compound, space group, system, theory, energy relative to the P3m1 ordering with 13% unlike pairs [meV/atom]
trigonal WSSe, P3m1, P3m1 order with 20% unlike pairs, r²SCAN+D3(BJ), -1.831